{"compound": "AlN", "system": "complex of a gallium-on-aluminum substitution and a hafnium-on-aluminum substitution (Ga_Al–Hf_Al), charge 0, spin 1/2, about C1 symmetry, nucleus: Al with 4 N at 1.90 to 1.92 Å, 2.97 Å from the atom with the most spin", "method": "HSE06 hybrid DFT", "remark": "the isotropic part lacks core polarization", "²⁷Al Fermi contact coupling A_iso [MHz]": 8.90, "b(²⁷Al) = (A_∥ − A_iso)/2 [MHz]": 8.18}